First-principles data

crystal  space group  functional  bulk modulus [GPa]
Ag2Mn(CO3)2  No. 148  r2SCAN+U+rVV10  95
SeS  No. 148  r²SCAN  10
K2TlIn9Ga6O24  No. 12  r²SCAN  155
Pd3Pt3BeSb2  No. 189  LDA  192
Ba2TcO5  No. 62  r²SCAN  84
Re3B4  No. 63  r²SCAN  354
Sc3Hf6Co8  No. 10  r²SCAN  130
ZnIn2GeN4  No. 82  r²SCAN  160